1. tantalum-containing Σ = 7 (321)[-111] symmetrical tilt boundary in body-centred cubic Mo, 1.08 solute atoms per nm²: DFT-PBEsol (remark: the same calculation in r2SCAN missed its lab check) solute segregation energy from its most stable site in bulk Mo to the most favourable segregation site (negative for exothermic segregation) -0.18 eV